formula  symmetry  case  theory  remark  volume [A^3/atom]
Sr2RuSnO6  I4/m  +1.2% uniaxial strain along [100]  MACE-MPA-0 (machine-learned potential)  not the ground state  13
Zn5S2Se3  I-4m2  +1.5% biaxial strain parallel to (100)  Stillinger-Weber (force field)  -  22
Au-Ag-Sn compound AuAg2Sn  Fm-3m  -  DFT (PBEsol)  -  18
cobalt nickel silicide CoNi2Si6  I4/mmm  -1% biaxial strain parallel to (110)  GFN1-xTB (tight binding)  doubtful: it relaxed to a cell whose proportions differ from the given one's by over 8%  14